Calculated properties

NiAs-type IrSn, calcium incorporated on the tin sublattice (CaSn), 6.25% Ca-doped; TASK; DOS within ~0.4 eV of EF: 0.382 states/eV per atom
PdNiPtSi2 (space group Pmc21); DFT-r2SCAN; E_f: -0.48 eV per atom
monoclinic Pt2S2Se4Zr (space group Cm, no. 8), two-dimensional structure, 4-layer slab; HSE06+D3; calculated direct gap Eg,dir: 1.601 eV
rhombohedral CuPd (space group R-3m, no. 166), (10-10) facet, 9.3-Å-thick slab; DFT-r2SCAN; DOS within ~0.2 eV of EF: 0.582 states/eV per atom
TiAl3-type InPd3 (space group I4/mmm, no. 139), bismuth incorporated on the palladium sublattice (BiPd) (site 2 of 2), 1 in every 24 substituted; DFT-PBEsol; DOS within ~0.4 eV of EF: 0.477 states/eV per atom
tetragonal AgAlZr (space group I4mm, no. 107), (100) facet, 10.6-Å-thick slab; DFT-HSE06 (remark: doubtful: it includes the strain energy of another functional's geometry); γ_surf: 1.81 J/m²
monoclinic Ca2LaO6Ta (space group Pc, no. 7); DFT-r2SCAN; calculated largest Eg near the Fermi energy: 4.562 eV; calculated occupied-unoccupied gap: 4.562 eV
tetragonal KP2Rh2 (space group I4/mmm, no. 139), (101) facet, 3.7-Å-thick slab; DFT (LDA); DOS within ~0.2 eV of EF: 0.920 states/eV per atom